First-principles data

Calculations on Re3Ge7 in Cmcm with r2SCAN meta-GGA yield a nearest neighbours (Ge–Ge) of 2.46 Å and a nearest neighbours (Re–Ge) of 2.52 Å. Calculations on CrFeGe in P-3m1 with r2SCAN meta-GGA yield a nearest neighbours (Fe–Ge) of 2.41 Å and a nearest neighbours (Cr–Cr) of 2.58 Å. Calculations on trigonal barium copper hydride Ba7Cu3H17 in #159 with r2SCAN meta-GGA yield a nearest neighbours (Cu–H) of 1.62 Å, a nearest neighbours (H–H) of 2.33 Å and a nearest neighbours (Ba–H) of 2.49 Å. With r2SCAN+rVV10, we obtain for rhombohedral lanthanum plutonium bromide LaPuBr6 in #148 a nearest neighbours (Pu–Br) of 2.87 Å and a nearest neighbours (La–Br) of 2.94 Å. Calculations on rhombohedral sodium barium uranium sulfide NaBa3US6 in #167 with r2SCAN+rVV10 yield a nearest neighbours (U–S) of 2.62 Å, a nearest neighbours (Na–S) of 2.95 Å and a nearest neighbours (Ba–S) of 3.18 Å. Calculations on rhombohedral rubidium platinum telluride RbPt2Te3 in #166 with r2SCAN+rVV10 yield a nearest neighbours (Pt–Te) of 2.62 Å and a nearest neighbours (Rb–Pt) of 3.41 Å. Calculations on monoclinic Rb2UI4Cl2 in #12 with r2SCAN+U yield a nearest neighbours (U–Cl) of 2.57 Å, a nearest neighbours (U–I) of 3.05 Å and a nearest neighbours (Rb–Cl) of 3.48 Å. With r2SCAN+rVV10, we obtain for monoclinic C6H4BClF3NO2 in #15 a nearest neighbours (C–Cl) of 1.73 Å.